Calculated properties

Within PBEsol on HSE06 geometries, a defect pair of Ga at the Zr position and Ta at the Zr position (Ga_Zr–Ta_Zr) in monoclinic zirconia (charge +1, spin 1/2, about C1 symmetry, nucleus: Zr with 7 O at 2.04 to 2.27 Å, 2.27 Å from the atom with the most spin) (remark: a lower, rearranged state exists; the isotropic part is numerically unsure by about 3 MHz; the isotropic part lacks core polarization) is found to have an isotropic ⁹¹Zr hyperfine coupling a of 8.25 MHz.